Calculated properties

tetragonal YPd6Al (P4/mmm), V_Y⁰, 32 atoms per supercell by DFT (PBEsol) → N(E) within ~0.4 eV of EF 0.792 states/eV per atom
tetragonal ZrTaIr6 (P4/mmm), Zr_Ir⁰ (site 1 of 2), 32 atoms per supercell by MS0 → N(E) within ~0.4 eV of EF 0.541 states/eV per atom
trigonal TiMo3N4 (P3m1), C_N (site 1 of 8), C doping level: 4.17% by r2SCAN+D3(BJ) → N(E) within ~0.4 eV of EF 0.396 states/eV per atom
orthorhombic IrCoZn6 (Pmm2), Mg_Zn (site 1 of 4), 1-in-24 replacement by HSE12s (remark: doubtful: the cells may be in different spin or electronic states, so their differences needn't come from the stated change) → N(E) within ~0.4 eV of EF 0.310 states/eV per atom
tetragonal ZrAg2 (I4/mmm), Ta_Zr, 1-in-9 replacement by DFT (PBEsol) → N(E) within ~0.4 eV of EF 0.542 states/eV per atom
monoclinic BaSnZnSb2 (Cc), V_Ba⁰, 30 atoms per supercell by optB88-vdW (remark: doubtful) → N(E) within ~0.4 eV of EF 0.240 states/eV per atom
trigonal Nb10Si6C (P-31m), V_Nb⁰ (site 3 of 3), 34 atoms per supercell by r2SCAN+D3(BJ) → N(E) within ~0.4 eV of EF 0.435 states/eV per atom
HfIn2 (P4/mmm), neutral Hf vacancy, 24-atom cell by HSE06 hybrid DFT → N(E) within ~0.4 eV of EF 0.583 states/eV per atom
tetragonal Ag2GaGeTe4 (I-4), Ge_Ag⁰ (site 1 of 2), 32 atoms per supercell by HISS → N(E) within ~0.4 eV of EF 0.294 states/eV per atom
tetragonal tantalum disulfide (P42/mnm) by MS2 → N(E) within ~0.4 eV of EF 0.483 states/eV per atom
V12Al3Sn (Fm-3) by DFT (PBEsol) → N(E) within ~0.4 eV of EF 1.393 states/eV per atom, highest zone-center phonon frequency of the computed cell 381.1 cm-1
orthorhombic AuSn4Sb3 (Pmn21), Li_Sn (site 1 of 3), 1-in-16 replacement by r2SCAN+SOC → N(E) within ~0.4 eV of EF 0.183 states/eV per atom
LaAuBi2 (P4/nmm), Ag substituting for Au, 1 in 8 by AM05 → N(E) within ~0.4 eV of EF 0.387 states/eV per atom
monoclinic HfTiO (P2/m) by AM05 → N(E) within ~0.4 eV of EF 0.365 states/eV per atom
cubic WAl12 (Im-3), Si_Al, 1-in-24 replacement by r2SCAN+SOC → N(E) within ~0.4 eV of EF 0.295 states/eV per atom
monoclinic ordered Hf0.25Zr0.5Ti0.25N (C2/m), V_N⁰ (next to 1 Hf, 2 Ti and 3 Zr), 32 atoms per supercell by optPBE-vdW → N(E) within ~0.4 eV of EF 0.391 states/eV per atom